Compound, Space group, System, Theory, Remark, Result
MoWTaSi6, I4mm, -, DFT (r2SCAN), -, calculated band gap 0.00 eV
(10-10)-oriented AlRuZr surface, P-62m, 14.7 Å film, DFT (r2SCAN), -, density of states within about 0.2 eV of the Fermi level 0.624 states/eV per atom
(11-20)-oriented GaYSe2 surface, R-3m, 4.0 Å film, hybrid DFT (HSE06), -, electron affinity 2.99 eV
PtRhSi, F-43m, "Fe-for-Pt substitution (Fe_Pt), 1 in 8", HISS, -, density of states within about 0.4 eV of the Fermi level 0.240 states/eV per atom; spin polarisation near the Fermi level -12.04 %; net spin moment of the cell 3.441 μB; largest spin moment on one atom 3.205 μB
HgCu2GeSe3Te, Amm2, -, hybrid DFT (HSE06), -, calculated band gap 0.20 eV
(001)-oriented PtCo surface, I41/amd, 9.4 Å film, hybrid DFT (HSE06), doubtful: it includes the strain energy of another functional's geometry, surface energy 1.41 J/m²
PdCr2Te4, I41/amd, -, DFT (r2SCAN), -, density of states within about 0.4 eV of the Fermi level 0.539 states/eV per atom; spin polarisation near the Fermi level -4.14 %; largest spin moment on one atom 3.232 μB
Al4Mn4WCr3Mo4, P-43m, -, DFT (PBEsol), -, volume 13.1 Å³ per atom
copper(II) molybdate-III, -, "Ti-for-Cu substitution (Ti_Cu), 1 in 4", PBEsol+DMFT, not the ground state, largest lasting moment of a d shell in the paramagnet 0.865 μB; largest instantaneous moment of a d shell 1.647 μB
Ga2Pt2CaBa, P-3m1, -, DFT (PBEsol), -, elastic constant C33 62.52 GPa; elastic constant C44 16.88 GPa; Poisson's ratio (Hill average) 0.367; longitudinal speed of sound in a polycrystal 3.340 km/s; transverse speed of sound in a polycrystal 1.531 km/s; elastic Debye temperature 181.6 K
zinc-blende magnesium selenide, -, "Rh-for-Mg substitution (Rh_Mg), 3.7% Rh", PBEsol+DMFT, -, largest lasting moment of a d shell in the paramagnet 2.371 μB; largest instantaneous moment of a d shell 2.470 μB
Ba2Nb2O7, C2/m, "(110) surface, 12.4 Å film", hybrid DFT (HSE06), -, calculated smallest direct gap 5.561 eV
AuAg, P-3m1, "neutral Ar interstitial, 36-atom cell", N12, doubtful, density of states within about 0.4 eV of the Fermi level 0.304 states/eV per atom
(001)-oriented MgCa2O3 surface, Immm, 9.8 Å film, HSEsol, -, electron affinity 0.94 eV
NiCoCa2N2, Pmmm, "Ir-for-Co substitution (Ir_Co), 1 in 4", DFT (r2SCAN), doubtful, net spin moment of the cell 3.837 μB
Sc2RuCo, P4/mmm, "(110) surface, 4.4 Å film", PBEsol+SOC, -, work function 3.61 eV
IrMoTiZr, F-43m, "Hf-for-Ti substitution (Hf_Ti), 1 in 8", DFT (LDA), doubtful: it includes the strain energy of another functional's geometry, substitution energy 0.03 eV
MgGeP2, P-4m2, "neutral P vacancy, 32-atom cell", SCAN, -, calculated gap between filled and empty levels 0.000 eV
(110)-oriented RhW surface, P4/mmm, 11.6 Å film, DFT (PBEsol), -, density of states within about 0.2 eV of the Fermi level 0.798 states/eV per atom
Pt3Li4Si, R32, "Al-for-Si substitution (Al_Si), 1 in 4", DFT (r2SCAN), -, lattice constant a 6.936 Å; lattice constant c 16.36 Å; mean distance from the doped site to its 10 nearest neighbours 2.597 Å; change in volume per atom 0.635 %
(110)-oriented CoTa8 surface, I4/mmm, 20.3 Å film, DFT (PBEsol), -, work function 4.89 eV
MnCo2Ge, Fm-3m, "Lu substituting for Mn, 1 in 8", PET-OMat-S (machine-learned potential), -, substitution energy 0.14 eV
(11-20)-oriented zinc germanium dinitride surface, R3m, 9.6 Å film, DFT (r2SCAN), -, mean distance to the nearest neighbour 1.847 Å; distance between the film's outermost nuclei 8.561 Å; shortest distance between two atoms 1.738 Å
In3Al5PAs7, R3m, "neutral Al vacancy (site 5 of 5), 48-atom cell", hybrid DFT (HSE06), "doubtful: the moment doesn't fit the electron count, so bands are partly filled on this k-mesh", calculated widest gap near the Fermi level 0.720 eV; calculated gap between filled and empty levels 0.000 eV; net spin moment of the cell 2 μB; largest spin moment on one atom 0.334 μB